DFT results

crystal; case; theory; remark; C_Q(²H) [MHz]; η_Q
amorphous-phase InGaZnO₄; "H atom (neighbours Ga at 1.54 Å (which has 3 O); nearest O at 2.39 and 2.78 Å) at an O vacancy holding one H (charge -1; as H on metal; the missing O was bonded to 1 In and 2 Ga; nearest metals Ga at 1.5 Å, Zn at 1.6 Å, Zn at 2.3 Å, Ga at 2.5 Å and Ga at 3.0 Å)"; HSE06 on r2SCAN geometries; "such values missed their lab check, which had only other elements; a learned potential made the glass; metals trap two of the electrons, and in HSE06 such forms are almost never as stable as charge +1"; 0.077; 0.09